- Hf3TiBi2P2 in P3m1: rev-vdW-DF2 V/N 20.8 Å^3/atom